{"formula": "BiZr", "sg": "No. 129", "xc": "SG4", "bulk modulus [GPa]": 85}
{"formula": "YGe2TaO8", "sg": "No. 119", "xc": "PBEsol", "bulk modulus [GPa]": 199}
{"formula": "PdZr6Te2", "sg": "No. 189", "xc": "PBEsol", "bulk modulus [GPa]": 126}
{"formula": "Nb3Ta4ZrN8", "sg": "No. 156", "xc": "PET-OMat-S (machine-learned potential)", "bulk modulus [GPa]": 325}
{"formula": "ordered TiPtS3Te0.5Se0.5", "sg": "No. 1", "xc": "r2SCAN+D3(BJ)", "bulk modulus [GPa]": 41}
{"formula": "Fe4MoHf5", "sg": "No. 123", "xc": "PBEsol", "bulk modulus [GPa]": 184}
{"formula": "Fr5HF4", "sg": "No. 87", "xc": "PET-MAD-S 1.6 (machine-learned potential)", "bulk modulus [GPa]": 23}
{"formula": "Ca3PBr2Cl", "sg": "No. 123", "xc": "PET-OMAD-S (machine-learned potential)", "bulk modulus [GPa]": 38}
{"formula": "WCa2O5", "sg": "No. 5", "xc": "PBEsol", "bulk modulus [GPa]": 89}
{"formula": "PtCuSb", "sg": "No. 216", "xc": "PBEsol", "bulk modulus [GPa]": 136}
{"formula": "La6PS5", "sg": "C2/m", "xc": "PET-MAD-S 1.6 (machine-learned potential)", "bulk modulus [GPa]": 85}
{"formula": "Zn3AuIr2", "sg": "No. 123", "xc": "PBEsol", "bulk modulus [GPa]": 198}
{"formula": "Ca2SiTeSe3", "sg": "Amm2", "xc": "PET-OMat-S (machine-learned potential)", "bulk modulus [GPa]": 35}
{"formula": "Hf2N", "sg": "P-3m1", "xc": "PET-OMAD-S (machine-learned potential)", "bulk modulus [GPa]": 169}
{"formula": "FeCd4OTe3Se", "sg": "No. 1", "xc": "SevenNet-l3i5 (machine-learned potential)", "bulk modulus [GPa]": 38}
{"formula": "InCo4O8", "sg": "No. 216", "xc": "PET-OMat-S (machine-learned potential)", "bulk modulus [GPa]": 146}
{"formula": "TiVO4", "sg": "C2/m", "xc": "PET-OMat-S (machine-learned potential)", "bulk modulus [GPa]": 161}
{"formula": "Ca3BaSb2O", "sg": "No. 107", "xc": "HSE06", "bulk modulus [GPa]": 38}
{"formula": "CoScBN", "sg": "No. 129", "xc": "PET-OMat-S (machine-learned potential)", "bulk modulus [GPa]": 208}
{"formula": "SnLiRbCl6", "sg": "No. 149", "xc": "SevenNet-0 (machine-learned potential)", "bulk modulus [GPa]": 14}
{"formula": "ordered Cd0.25Hg0.25Zn0.5Se", "sg": "No. 6", "xc": "GAM", "bulk modulus [GPa]": 40}
{"formula": "RhPt3", "sg": "Fmmm", "xc": "PBEsol", "bulk modulus [GPa]": 291}
{"formula": "PbAgNaSe2", "sg": "No. 13", "xc": "SevenNet-l3i5 (machine-learned potential)", "bulk modulus [GPa]": 19}
{"formula": "CuAg9", "sg": "No. 47", "xc": "PBEsol", "bulk modulus [GPa]": 122}
{"formula": "Zn2Ba4PNAs2", "sg": "No. 6", "xc": "PET-OMAD-S (machine-learned potential)", "bulk modulus [GPa]": 36}
{"formula": "V3MoRu12", "sg": "Imm2", "xc": "PET-OMAD-S (machine-learned potential)", "bulk modulus [GPa]": 283}
{"formula": "ZrInAgTe3", "sg": "No. 11", "xc": "PET-OMat-S (machine-learned potential)", "bulk modulus [GPa]": 24}
{"formula": "ScCu5", "sg": "P6/mmm", "xc": "HSEsol", "bulk modulus [GPa]": 124}
{"formula": "Sc2RhGeSi", "sg": "C2/m", "xc": "PBEsol", "bulk modulus [GPa]": 126}
{"formula": "Ag2BiInS4", "sg": "Pmn21", "xc": "PBEsol", "remark": "doubtful: it relaxed to a cell whose proportions differ from the given one's by over 8%", "bulk modulus [GPa]": 53}
{"formula": "Ga3PdMg2", "sg": "No. 194", "xc": "PBEsol", "bulk modulus [GPa]": 87}
{"formula": "Cu4Au5Pd", "sg": "No. 65", "xc": "r2SCAN", "bulk modulus [GPa]": 159}